Calculated properties

Formula & Case & Method & Remark & Result \\
\hline
amorphous Ga-Zn oxide (Ga:Zn = 1:5) & Zn atom (neighbours O at 1.99, 2.01, 2.02 and 2.02 Å; H at 1.83 Å; nearest metal Ga at 2.94 Å; 1.83 Å from the defect) at interstitial H (charge 0; as H on metal; nearest metals Zn at 1.7 Å, Zn at 1.8 Å, Zn at 3.0 Å, Zn at 3.1 Å and Zn at 3.3 Å) & LAK on r2SCAN geometries & a learned potential made the glass; this form is never the stable one in HSE06 & l = 0 component of the spin population in the atom's PAW augmentation sphere -0.009 electrons; np↑ − np↓ within the atomic PAW sphere -0.005 electrons; net spin of d character in the atom's projector augmented-wave sphere 0.064 electrons \\
non-crystalline In-Ga oxide of metal composition In:Ga = 1:1 & O atom (bonded to 1 In and 2 Ga at 1.81 to 2.14 Å), defect-free, quenched sample 1 & r2SCAN with semicore states & such values missed their lab check; a learned potential made the glass & ¹⁷O C_Q 4.30 MHz \\
amorphous In-Zn oxide (In:Zn = 1:1) & In atom (neighbours O at 2.09, 2.12, 2.19, 2.28 and 2.32 Å; nearest metal Zn at 2.91 Å; 2.0 Å from the defect) at an O vacancy (charge +1; the missing O was bonded to 2 In and 1 Zn; nearest metals In at 1.9 Å, In at 2.0 Å, Zn at 2.1 Å, Zn at 3.4 Å and Zn at 3.4 Å) & r2SCAN & a learned potential made the glass; it may ionize in a larger cell; this form is never the stable one in HSE06 & l = 0 component of the spin population in the atom's PAW augmentation sphere 0.020 electrons; np↑ − np↓ within the atomic PAW sphere 0.016 electrons; net spin of d character in the atom's projector augmented-wave sphere 0.008 electrons \\
clean Ir(111) surface & surface Ir atom (bonded to H and 9 Ir, and to Si of the adsorbate; 0.2 Å above the adsorbate-free surface's top heavy atom) beside reacted SiHCl3 (split into Cl2Si (on Ir), H (on Ir) and Cl (on Ir)), coverage 0.98 per nm² & RPBE ΔSCF on r2SCAN+rVV10 geometries & its lab check passed, but had no case like this; other products may be lower & Ir 4f7/2 BE (vs. EF, one-point calibration to experiment) 60.77 eV; Ir 4f7/2 binding energy shift relative to the substrate peak -0.04 eV \\
clean NiSi(010) (Pnma setting, b the shortest axis) & F atom (in F3S; bonded to S; one of 3 alike) of reacted SF6 (split into F3S (on Ni) and 3 × F (on Si)), coverage 0.89 per nm² & PBEsol ΔSCF on r2SCAN+rVV10 geometries & its lab check passed, but had no case like this; the thin slab distorts; the surface is metastable, as it has a lower form; other products may be lower & F 1s BE (vs. EF, one-point calibration to experiment) 686.44 eV \\
CH3CH2CH2CH3 adsorbed on the (110) facet of tetragonal-phase MoSi2 terminated by molybdenum and silicon & - & r2SCAN+rVV10//rev-vdW-DF2 & the same calculation in rev-vdW-DF2 missed its lab check & surface binding energy of the adsorbate, Eb (negative if bound) -0.61 eV; formation energy relative to CH4(g) and H2(g) 1.60 eV \\
isolated Sn atom on substrate-free single-layer h-BN with a 21.8° misorientation tilt boundary of pentagons and heptagons having homonuclear B-B bonds & where it lands from above & r2SCAN+rVV10 & - & electrons lost by Sn according to Bader charge analysis 0.50 e; local magnetic moment on the Sn atom from Hirshfeld partitioning 0.00 μB; M_tot 0 μB; shortest Sn–N distance d_min 2.45 Å; shortest Sn–B distance d_min 2.55 Å \\
gas-phase dissociation Al(C5Me5)Me2 → AlMe2 + C5Me5 & - & B2GP-PLYP-D3(BJ)//ωB97X-D3(BJ) & not checked against measurements & BDE(0 K) 3.29 eV \\
gas-phase dissociation SiH(OMe) → SiH + OCH3 & - & CCSD(T)//ωB97X-D3(BJ) & not checked against measurements & BDE(0 K) 4.68 eV \\
clean Ge-terminated Si(001)-(2×1) & reaction AsH3(g) → AsH2* + H* (dissociative adsorption) at the two atoms of one dimer (bare Ge and bare Ge), 2.36 nm² cell & transition-state theory on HSE06-D3(BJ)//r2SCAN+rVV10 & r2SCAN+rVV10 missed its lab check on barriers & log10 of the rate constant in s⁻¹ from the adsorbed state at 800 °C 8.8; log10 of the rate constant in s⁻¹ from the adsorbed state at 1000 °C 9.4 \\
InGaZnO4 (amorphous, low density, 5.53 g/cm³) & In atom (with a share of the trapped electrons; neighbours O at 2.14, 2.20, 2.20 and 2.47 Å; nearest metal Ga at 2.60 Å; 1.71 Å from the defect) at an O vacancy (charge 0; the missing O was bonded to 1 In and 2 Ga; nearest metals Ga at 1.5 Å, In at 1.7 Å, Ga at 2.5 Å, Zn at 3.3 Å and In at 3.4 Å) & r2SCAN & such values missed their lab check, which had only other elements; a learned potential made the glass & ¹¹⁵In NMR quadrupolar coupling parameter C_Q 371 MHz; quadrupolar asymmetry 0.30 \\
a-HfO2 (initially 6.7 OH/nm²) with 6.7 OH/nm² replaced by Cl & 1.20 nm² cell & r2SCAN+rVV10 & a rebuilt layer, which a real surface needn't reach; one patch of a glass that a learned potential made & vacuum level shift relative to the unmodified surface, referenced to the electrostatic potential deep in the slab 2.23 eV \\